Computed values

Bi2Se3 (R-3m, rhombohedral), carriers: electrons, per-atom: 0.02
functional: r2SCAN meta-GGA
r2SCAN superconducting transition temperature at a doping of 0.02 electrons per atom: 0.0 K
Tc (anisotropic, r2SCAN, 0.02 e⁻/atom doping): 0.0 K
EPC constant λ at an n-type doping level of 0.02 electrons/atom (r2SCAN): 0.19
Allen-Dynes logarithmic average frequency ωln for n-type doping of 0.02 carriers per atom, calculated with r2SCAN: 8.2 meV

CuV2O6 (P-1, triclinic)
functional: r²SCAN+U
remark: without scattering by spins
lattice thermal conductivity along the a axis at 300 K from the Boltzmann transport equation with r2SCAN+U: 7.40 W/m-K
r2SCAN+U phonon thermal conductivity in the b direction at 300 K from the Boltzmann transport equation: 4.81 W/m-K
κL along c at 300 K (r2SCAN+U, phonon BTE): 4.65 W/m-K
maximum directional κL at 300 K from the r2SCAN+U phonon Boltzmann transport equation: 7.84 W/m-K
r2SCAN+U BTE mean phonon thermal conductivity at 300 K neglecting phonon-isotope scattering: 5.26 W/m-K

ordered ZrSe1.5S1.5 (Pm, monoclinic)
functional: rev-vdW-DF2
net magnetization: 0.0 Bohr magnetons per atom

Hf2AgN (Cmcm, orthorhombic)
functional: HSE06 hybrid DFT
formation enthalpy: -0.9 eV/atom

BaMo2O3(PO4)(P2O7) (Cc, monoclinic)
functional: r²SCAN+U
bulk elastic modulus: 58 GPa

Ga5As3Te3 (Pmm2, orthorhombic)
functional: HSE06 with spin-orbit coupling
Rashba contribution to the spin texture at the valence band edge (HSE06): 82 %

YIr2Ga2 (P4/nmm, tetragonal)
functional: Meep, on r²SCAN
photomask dense-line image contrast: 95.5 %
reticle-induced offset in best focus between two pitches: 6.7 nm

Mg6VO8 (Fm-3m)
functional: r²SCAN+U
remark: the magnetic order is undecided
net magnetization: 0.1 Bohr magnetons per atom